We ran DD-PBE0 on HSE06 geometries on the complex formed by a substitutional vanadium impurity at the Si site and a substitutional Cl impurity at the C site in 4H-SiC (4H polytype, charge -1, spin 3/2, on the hexagonal site of C and the hexagonal site of Si, about Cs symmetry, nucleus: Si with 4 C at 1.85 to 1.90 Å, 2.78 Å from the atom with the most spin, mean of 2 alike) (remark: the isotropic part lacks core polarization) and found that its ²⁹Si Fermi contact term is -7.84 MHz and its axial spin-dipolar term b of the ²⁹Si A-tensor (A∥ = a_iso + 2b) is 0.78 MHz.